DFT results

Crystal; Symmetry; Case; Theory; Result
LiNbO3-type ZnSnO3; R3c, no. 161; -1% uniaxial strain along [11-20]; rigid-ion Morse (force field); volume 11.0 Å³/atom
Hf3ZrO8; P1, no. 1; -0.75% biaxial strain in the (001) plane; HSE06@PBE; computed smallest direct gap 6.380 eV
ZnGeO3; Ibam, no. 72; -; DFT (PBE); mean electron effective mass 0.32 m_e
VOBr; -; ultrathin sheet, -0.75% biaxial strain in its plane; DFT (PBEsol); "density of states within about 0.2 eV of the Fermi level 0.806 states/eV per atom; spin polarisation near the Fermi level 99.87 %; largest spin moment on one atom 1.469 μB; energy relative to the unstrained cell 1.305 meV/atom; mean in-plane stress, positive in tension -1.135 N/m"
GeSn3S5Se3; Pm, no. 6; -0.8% biaxial strain in the (001) plane; PBE+D3(BJ); "longest distance from S to its first shell of neighbours 2.596 Å; strain normal to the (001) plane 0.754 %"
CuSe; P42/mmc, no. 131; -; DFT (PBEsol); lowest optical phonon at the zone centre (negative if imaginary) 108.0 cm⁻¹
BaSi; Cmcm, no. 63; -; rSCAN; "density of states within about 0.2 eV of the Fermi level 0.252 states/eV per atom; mean Fermi velocity 3.245 10⁵ m/s"
CsCl-type RuSi; -; -; r2SCAN meta-GGA; "density of states within about 0.2 eV of the Fermi level 0.110 states/eV per atom; shear modulus (Hill average) 118.2 GPa; Young's modulus (Hill average) 311.1 GPa; elastic constant C11 545.3 GPa; elastic constant C12 151.2 GPa; elastic constant C44 82.80 GPa"
TaNbC2; R-3m; -2.25% uniaxial strain along [1-100]; DFT (PBE); volume 11.1 Å³/atom
CoAu2Cu; C2/m, no. 12; +1% biaxial strain in the (100) plane; RPBE; "density of states within about 0.2 eV of the Fermi level 0.964 states/eV per atom; mean Fermi velocity 2.696 10⁵ m/s; spin polarisation near the Fermi level -71.51 %; largest spin moment on one atom 1.871 μB; energy relative to the unstrained cell 2.146 meV/atom; mean in-plane stress, positive in tension 2.045 GPa"
BaFeF4; Cmc21, no. 36; spins ferromagnetic; DFT (PBE); net magnetic moment 0.67 μB/atom
ReMn5Pt2; Amm2, no. 38; -2.4% uniaxial strain along [001]; DFT (PBEsol); "density of states within about 0.2 eV of the Fermi level 0.560 states/eV per atom; energy relative to the unstrained cell 9.567 meV/atom; uniaxial stress, positive in tension -10.40 GPa"